Computed values

Within r2SCAN+rVV10, α-PbO2-type TiO2 with 2 Nd for Ti and 1 O vacancy in 8 formula units (lowest arrangement found, stress-free, space group P1) (remark: not checked against measurements; the α-PbO2-type cell is probably only metastable; the α-PbO2-type cell is partly reconstructed; the α-PbO2-type cell's phonons weren't tested) is found to have a length of the shortest cell axis of 4.753 Å, a second-longest unit-cell edge of 5.185 Å, a lattice constant along the longest crystallographic axis of 5.549 Å, a V$_{cell}$/Z of 34.05 Å³ and a maximum deviation of the atoms from their ideal crystallographic positions of 1.03 Å.
the anatase polymorph of TiO$_{2}$ with 1 O-site vacancy and substitution of 2 Ti by Ga per 24 formula units (configuration: lowest-energy found, stress: none, space group: Pm) was studied in r2SCAN+rVV10 (remark: not checked against measurements), where its length of the shortest cell axis equals 3.748 Å, its second-longest unit-cell edge equals 3.795 Å, its lattice constant along the longest crystallographic axis equals 9.639 Å, its V$_{cell}$/Z equals 34.28 Å³ and its maximum deviation of the atoms from their ideal crystallographic positions equals 1.52 Å.
(Bi, F)-codoped TiO$_{2}$ in the α-PbO$_{2}$ structure (1 Bi_Ti + 1 F_O in 8 f.u.) (minimum-energy configuration among those examined, symmetry P1, at zero applied stress) was studied in r2SCAN+rVV10 (remark: not checked against measurements; the α-PbO2-type cell is partly reconstructed; the α-PbO2-type cell's phonons weren't tested), where its length of the shortest cell axis equals 4.679 Å, its second-longest unit-cell edge equals 4.992 Å, its lattice constant along the longest crystallographic axis equals 5.595 Å, its V$_{cell}$/Z equals 32.66 Å³ and its maximum deviation of the atoms from their ideal crystallographic positions equals 0.49 Å.
Within r2SCAN+rVV10, SrCeO$_{3}$ with the defect pyrochlore structure (stress-free, space group Cm) (remark: not checked against measurements; the defect-pyrochlore cell is probably only metastable; the defect-pyrochlore cell is partly reconstructed; the defect-pyrochlore cell's phonons weren't tested) is found to have a length of the shortest cell axis of 9.309 Å, a second-longest unit-cell edge of 11.801 Å, a lattice constant along the longest crystallographic axis of 11.801 Å, a V$_{cell}$/Z of 80.80 Å³ and a maximum deviation of the atoms from their ideal crystallographic positions of 3.19 Å.
an anatase cell of 8 TiO$_{2}$ units in which yttrium replaces 1 of the titanium atoms and chlorine replaces 1 of the oxygen atoms (most stable ordering identified (Cm), optimized at zero stress) was studied in r2SCAN+rVV10 (remark: not checked against measurements), where its length of the shortest cell axis equals 3.849 Å, its second-longest unit-cell edge equals 3.851 Å, its lattice constant along the longest crystallographic axis equals 9.984 Å, its V$_{cell}$/Z equals 36.93 Å³ and its maximum deviation of the atoms from their ideal crystallographic positions equals 1.09 Å.
defect-pyrochlore BiScO3 (stress-free, space group P1) was studied in r2SCAN+rVV10 (remark: not checked against measurements; the defect-pyrochlore cell is partly reconstructed; the defect-pyrochlore cell's phonons weren't tested), where its length of the shortest cell axis equals 8.964 Å, its second-longest unit-cell edge equals 11.285 Å, its lattice constant along the longest crystallographic axis equals 11.795 Å, its V$_{cell}$/Z equals 74.20 Å³ and its maximum deviation of the atoms from their ideal crystallographic positions equals 2.53 Å.
Within r2SCAN+rVV10, α-PbO$_{2}$-type TiO$_{2}$ with 1 La and 1 Ta both substituting for Ti per 8 formula units (minimum-energy configuration among those examined, symmetry C2, at zero applied stress) (remark: not checked against measurements; the α-PbO2-type cell is partly reconstructed; the α-PbO2-type cell's phonons weren't tested) is found to have a length of the shortest cell axis of 4.641 Å, a second-longest unit-cell edge of 5.037 Å, a lattice constant along the longest crystallographic axis of 5.499 Å, a V$_{cell}$/Z of 32.07 Å³ and a maximum deviation of the atoms from their ideal crystallographic positions of 0.81 Å.
ilmenite-type TbScO3 (stress-free, space group R-3) was studied in r2SCAN+rVV10 (remark: not checked against measurements; the ilmenite-type cell's phonons weren't tested), where its length of the shortest cell axis equals 5.545 Å, its second-longest unit-cell edge equals 5.545 Å, its lattice constant along the longest crystallographic axis equals 14.687 Å, its V$_{cell}$/Z equals 65.18 Å³ and its maximum deviation of the atoms from their ideal crystallographic positions equals 0.13 Å.
an anatase cell of 8 TiO$_{2}$ units in which gallium replaces 1 of the titanium atoms and chlorine replaces 1 of the oxygen atoms (minimum-energy configuration among those examined, symmetry P1, at zero applied stress) was studied in r2SCAN+rVV10 (remark: not checked against measurements), where its length of the shortest cell axis equals 3.689 Å, its second-longest unit-cell edge equals 4.268 Å, its lattice constant along the longest crystallographic axis equals 9.328 Å, its V$_{cell}$/Z equals 36.71 Å³ and its maximum deviation of the atoms from their ideal crystallographic positions equals 0.63 Å.
Within r2SCAN+rVV10, wurtzite MgO with 5 Be for Mg in 16 formula units (minimum-energy configuration among those examined, symmetry P1, at zero applied stress) (remark: not checked against measurements; the wurtzite cell's phonons weren't tested) is found to have a length of the shortest cell axis of 3.178 Å, a second-longest unit-cell edge of 3.261 Å, a lattice constant along the longest crystallographic axis of 4.353 Å, a V$_{cell}$/Z of 19.31 Å³ and a maximum deviation of the atoms from their ideal crystallographic positions of 0.41 Å.
Within r2SCAN+rVV10, strontium-doped TiO$_{2}$ anatase (2 Sr in place of titanium and 2 vacant oxygen sites in 8 formula units) (most stable configuration found, cell and ions fully relaxed, P$\bar{1}$ symmetry) (remark: not checked against measurements; the anatase cell is probably only metastable; the anatase cell is partly reconstructed) is found to have a length of the shortest cell axis of 3.695 Å, a second-longest unit-cell edge of 3.913 Å, a lattice constant along the longest crystallographic axis of 10.850 Å, a V$_{cell}$/Z of 38.93 Å³ and a maximum deviation of the atoms from their ideal crystallographic positions of 1.41 Å.
Within r2SCAN+rVV10, (W, N)-codoped TiO$_{2}$ in the α-PbO$_{2}$ structure (1 W_Ti + 2 N_O in 8 f.u.) (minimum-energy configuration among those examined, symmetry C2, at zero applied stress) (remark: not checked against measurements; the α-PbO2-type cell's phonons weren't tested) is found to have a length of the shortest cell axis of 4.552 Å, a second-longest unit-cell edge of 4.899 Å, a lattice constant along the longest crystallographic axis of 5.550 Å, a V$_{cell}$/Z of 30.94 Å³ and a maximum deviation of the atoms from their ideal crystallographic positions of 0.08 Å.
α-PbO2-type TiO2 with 1 In for Ti and 1 V for Ti in 8 formula units (lowest arrangement found, stress-free, space group P1) was studied in r2SCAN+rVV10 (remark: not checked against measurements; the α-PbO2-type cell's phonons weren't tested), where its length of the shortest cell axis equals 4.571 Å, its second-longest unit-cell edge equals 4.905 Å, its lattice constant along the longest crystallographic axis equals 5.570 Å, its V$_{cell}$/Z equals 31.22 Å³ and its maximum deviation of the atoms from their ideal crystallographic positions equals 0.24 Å.
Within r2SCAN+rVV10, anatase TiO2 with 1 Sc for Ti and 1 Cl for O in 8 formula units (lowest arrangement found, stress-free, space group P1) (remark: not checked against measurements) is found to have a length of the shortest cell axis of 3.807 Å, a second-longest unit-cell edge of 3.894 Å, a lattice constant along the longest crystallographic axis of 9.662 Å, a V$_{cell}$/Z of 35.81 Å³ and a maximum deviation of the atoms from their ideal crystallographic positions of 0.86 Å.
Ge-substituted brookite TiO$_{2}$ (3 Ge replacing Ti per 8 formula units) (stress-free P1 structure, one SQS configuration) was studied in r2SCAN+rVV10 (remark: not checked against measurements; the brookite cell's phonons weren't tested), where its length of the shortest cell axis equals 5.104 Å, its second-longest unit-cell edge equals 5.362 Å, its lattice constant along the longest crystallographic axis equals 9.025 Å, its V$_{cell}$/Z equals 30.87 Å³ and its maximum deviation of the atoms from their ideal crystallographic positions equals 0.12 Å.
Within r2SCAN+rVV10, Ge-substituted brookite TiO$_{2}$ (1 Ge replacing Ti per 8 formula units) (P1, zero stress) (remark: not checked against measurements; the brookite cell's phonons weren't tested) is found to have a length of the shortest cell axis of 5.120 Å, a second-longest unit-cell edge of 5.412 Å, a lattice constant along the longest crystallographic axis of 9.122 Å, a V$_{cell}$/Z of 31.59 Å³ and a maximum deviation of the atoms from their ideal crystallographic positions of 0.09 Å.
Within r2SCAN+rVV10, anatase-type TiO$_{2}$ containing 2 interstitial H and 1 Ti-site Be for every 8 formula units (minimum-energy configuration among those examined, symmetry P1, at zero applied stress) (remark: not checked against measurements) is found to have a length of the shortest cell axis of 3.659 Å, a second-longest unit-cell edge of 3.825 Å, a lattice constant along the longest crystallographic axis of 9.622 Å, a V$_{cell}$/Z of 33.65 Å³ and a maximum deviation of the atoms from their ideal crystallographic positions of 0.70 Å.
Within r2SCAN+rVV10, TiO$_{2}$ (anatase, 8 f.u. cell, 6 Ge in place of Ti) (space group C2/m, single quasi-random configuration, relaxed stress-free cell) (remark: not checked against measurements) is found to have a length of the shortest cell axis of 3.712 Å, a second-longest unit-cell edge of 3.720 Å, a lattice constant along the longest crystallographic axis of 9.213 Å, a V$_{cell}$/Z of 31.80 Å³ and a maximum deviation of the atoms from their ideal crystallographic positions of 0.07 Å.
Within r2SCAN+rVV10, 4H-KTaO$_{3}$ (P21, zero stress) (remark: not checked against measurements; the 4H hexagonal cell's phonons weren't tested) is found to have a length of the shortest cell axis of 5.818 Å, a second-longest unit-cell edge of 5.856 Å, a lattice constant along the longest crystallographic axis of 9.640 Å, a V$_{cell}$/Z of 71.08 Å³ and a maximum deviation of the atoms from their ideal crystallographic positions of 0.24 Å.
brookite TiO2 with 2 Gd for Ti and 1 O vacancy in 16 formula units (lowest arrangement found, stress-free, space group P1) was studied in r2SCAN+rVV10 (remark: not checked against measurements; the brookite cell is partly reconstructed; the brookite cell's phonons weren't tested), where its length of the shortest cell axis equals 5.230 Å, its second-longest unit-cell edge equals 5.536 Å, its lattice constant along the longest crystallographic axis equals 9.531 Å, its V$_{cell}$/Z equals 34.47 Å³ and its maximum deviation of the atoms from their ideal crystallographic positions equals 0.66 Å.
baddeleyite-type TiO2 with 5 Hf for Ti in 8 formula units (stress-free P1 structure, one SQS configuration) was studied in r2SCAN+rVV10 (remark: not checked against measurements; the baddeleyite-type cell's phonons weren't tested), where its length of the shortest cell axis equals 4.988 Å, its second-longest unit-cell edge equals 5.067 Å, its lattice constant along the longest crystallographic axis equals 5.190 Å, its V$_{cell}$/Z equals 32.35 Å³ and its maximum deviation of the atoms from their ideal crystallographic positions equals 0.13 Å.
Within r2SCAN+rVV10, Si-substituted brookite TiO$_{2}$ (1 Si replacing Ti per 8 formula units) (P1, zero stress) (remark: not checked against measurements; the brookite cell's phonons weren't tested) is found to have a length of the shortest cell axis of 5.079 Å, a second-longest unit-cell edge of 5.371 Å, a lattice constant along the longest crystallographic axis of 9.057 Å, a V$_{cell}$/Z of 30.88 Å³ and a maximum deviation of the atoms from their ideal crystallographic positions of 0.19 Å.
Within r2SCAN+rVV10, RbTaO$_{3}$ with the defect pyrochlore structure (stress-free, space group Fd-3m) (remark: not checked against measurements; the defect-pyrochlore cell's phonons weren't tested) is found to have a length of the shortest cell axis of 10.666 Å, a second-longest unit-cell edge of 10.666 Å, a lattice constant along the longest crystallographic axis of 10.666 Å, a V$_{cell}$/Z of 75.85 Å³ and a maximum deviation of the atoms from their ideal crystallographic positions of 0.05 Å.
Within r2SCAN+rVV10, an anatase cell of 8 TiO$_{2}$ units in which aluminum replaces 1 of the titanium atoms and chlorine replaces 1 of the oxygen atoms (minimum-energy configuration among those examined, symmetry P1, at zero applied stress) (remark: not checked against measurements) is found to have a length of the shortest cell axis of 3.742 Å, a second-longest unit-cell edge of 3.907 Å, a lattice constant along the longest crystallographic axis of 9.462 Å, a V$_{cell}$/Z of 34.58 Å³ and a maximum deviation of the atoms from their ideal crystallographic positions of 0.62 Å.